First-principles data

LDA gives pyrochlore Y2Ge2O7 (Fd-3m) a calculated maximum bandgap in the neighbourhood of the Fermi energy of 2.920 eV and a calculated occupied-unoccupied gap of 2.920 eV.
PBEsol gives Ga substituting for Ge in GeSi4C5 (I-4) (1 in 4) a calculated maximum bandgap in the neighbourhood of the Fermi energy of 1.393 eV and a calculated occupied-unoccupied gap of 0.000 eV.